{"compound": "monoclinic CuScSi2O6(100) slab", "space_group": "No. 15", "method": "r2SCAN", "surface energy [J/m2]": 1.07}
{"compound": "Ba2BeIn2Se6", "space_group": "Cc", "system": "(021) surface", "method": "r2SCAN+rVV10", "remark": "perhaps lowered by a distortion", "surface energy [J/m2]": 0.39}